Calculated properties

threefold-coordinated Al bonded to two N and one O, in place of a Si dangling bond, near the Si4O5N2/Si(001) interface, a-Si4O5N2 side of interface 1, d = 1.9 Å
functional: HSE06
remark: one site in one model
net spin magnetic moment in charge state 0: 0.00 μ_B
d_min of the Al atom (bond to O, q = 0): 1.707 Å
IAO charge of the Al atom, charge state 0: 1.28 e

outward diffusive transport of O at the mixed Co–Si termination of CoSi2(110), areal density 1.2 O atoms/nm², from the strongest binding site no more than 2.15 Å below the surface to the strongest one on it
functional: RPBE on rescaled rev-vdW-DF2 geometries
remark: not checked against measurements; a lower route may have been missed
overall electronic energy barrier (w/o ZPVE): 0.69 eV

bare Mo(110), one impact of a neutral 25 eV Kr atom, incident along the normal, on a line that passes 0.87 Å from Mo at the top and 0.84 Å from Mo 2.1 Å below the top, slab at 0 K, depths below the host's highest atom, negative above it
functional: r2SCAN molecular dynamics
remark: one trajectory, not a mean
projectile depth d(t = 1.3 fs): -4.25 Å
projectile depth d(t = 9.8 fs): -3.60 Å
projectile depth d(t = 18.4 fs): -2.95 Å
projectile depth d(t = 27 fs): -2.30 Å
projectile depth d(t = 36.1 fs): -1.66 Å
projectile depth d(t = 43 fs): -1.30 Å

Cl interstitial in amorphous In-Ga-Zn-O (In:Ga:Zn = 1:3:2), site where it sits as a chloride ion in charge state -1, Cl bonded to two Ga atoms at 2.35 and 2.55 Å, E_F at the CBM, relative to ½Cl2
functional: DD-PBE0
remark: a learned potential made the glass; not checked against measurements; one site in one model; includes a lasting rearrangement of the glass
formation energy of the defect in the -1 charge state: -1.58 eV

homogeneous gas reaction in which BHCl2 and SiH4 swap ligands to yield BH2Cl and SiH3Cl
functional: ωB97X-D3(BJ)
first reactant's reacting B–Cl bond length: 1.74 Å
Mayer's bond order for the reacting boron-chlorine bond in the first-listed reactant: 1.32
atomic charge of B in the first reactant from Hirshfeld population analysis: 0.16 e
Si–H bond length (reacting bond, second reactant): 1.48 Å
Si-H Mayer BO (reacting bond, reactant 2): 0.96
silicon partial charge in reactant 2 (Hirshfeld scheme): 0.29 e

CH3 adsorbed on Co/Si-terminated CoSi(100) precovered with 1.3 iPr-amd per nm², 1.56 nm² cell, iPr-amd: N,N'-diisopropylacetamidinate
functional: rev-vdW-DF2
remark: this method missed its lab check on clean surfaces
adsorption energy ΔE_ads (exothermic negative): -2.17 eV

antipolar orthorhombic (Pbca) Hf0.5Zr0.5O2 with Sr on 3.12% of the cation sites and compensating vacancies on 1.56% of the O sites, clamped to the polar phase's (001) plane at +1% biaxial strain, in its own lowest orientation, one quasi-random Zr16Hf15SrO63 cell
functional: r2SCAN+rVV10
remark: not checked against measurements
energy relative to the polar orthorhombic Pca2_1 film: -21.1 meV per formula unit

amorphous In-Ga-Zn oxide (In:Ga:Zn = 4:2:3), O atom (bonded to 3 In and 1 Zn; 3.96 Å from the defect) at an O vacancy (charge +2; the missing O was bonded to 2 In, 1 Ga and 1 Zn; nearest metals In at 2.1 Å, Zn at 2.3 Å, Ga at 2.5 Å, In at 2.7 Å and In at 3.4 Å)
functional: HSE06 on r2SCAN geometries
remark: such values missed their lab check; a learned potential made the glass
¹⁷O quadrupolar coupling constant C_Q: -3.40 MHz